Computed values

1. ZnCdTe2 (P3m1): r2SCAN Voigt–Reuss–Hill shear modulus 18.24 GPa, Young's modulus E in the Hill approximation 48.05 GPa, C11 67.48 GPa, C12 32.66 GPa, C13 26.64 GPa
2. PdPtFe2 (P4/mmm), in the ferromagnetic phase: r2SCAN calculated electronic band gap 0.00 eV
3. MoNbS2Se2 (P-6m2): rev-vdW-DF2 density of states within about 0.2 eV of the Fermi energy 0.514 states/eV per atom
4. Ba2TiNbO6 (P4/mmm), -1% uniaxial strain along [100]: vdW-DF-cx mean atomic volume 13.2 Å³ per atom